Al3Nb [I4/mmm] (0.2 at.% excess Al, D022 structure) was studied in PBEsol + transition-state theory with r2SCAN vibrations (remark: the same calculation in r2SCAN missed its lab check on diffusion in compounds; leaves out a mechanism that could be faster; a lower path may exist), where its E_a of Al net-transport diffusivity (not tracer) at 300 °C, ⊥ c equals 3.46 eV, its lg(D_⊥c/(cm²/s)) of Al, net-transport non-tracer diffusivity, T = 100 °C equals -46.7, its lg(D_⊥c/(cm²/s)) of Al, net-transport non-tracer diffusivity, T = 300 °C equals -30.4 and its lg(D_⊥c/(cm²/s)) of Al, net-transport non-tracer diffusivity, T = 400 °C equals -25.8.

Al₃Os₂ [I4/mmm] (0.2 at.% excess Os) was studied in PBEsol + transition-state theory with r2SCAN vibrations (remark: the same calculation in r2SCAN missed its lab check on diffusion in compounds; uses lower magnetic states in which it wasn't relaxed; a lower path may exist), where its E_a of Al net-transport diffusivity (not tracer) at 300 °C, ⊥ c equals 2.68 eV, its lg(D_⊥c/(cm²/s)) of Al, net-transport non-tracer diffusivity, T = 100 °C equals -38.3, its lg(D_⊥c/(cm²/s)) of Al, net-transport non-tracer diffusivity, T = 300 °C equals -25.8 and its lg(D_⊥c/(cm²/s)) of Al, net-transport non-tracer diffusivity, T = 400 °C equals -22.3.

RuAl [Pm-3m] (0.2 at.% excess Ru) was studied in RPBE + transition-state theory with r2SCAN vibrations (remark: the same calculation in r2SCAN missed its lab check on diffusion in compounds; uses lower magnetic states in which it wasn't relaxed; a lower path may exist), where its E_a of the net-transport (non-tracer) diffusivity of Al at 300 °C equals 3.84 eV, its lg D of Al at 100 °C, mass-transport diffusivity rather than tracer diffusivity, D in cm² s⁻¹ equals -56.6, its lg D of Al at 300 °C, mass-transport diffusivity rather than tracer diffusivity, D in cm² s⁻¹ equals -38.6 and its lg D of Al at 400 °C, mass-transport diffusivity rather than tracer diffusivity, D in cm² s⁻¹ equals -33.5.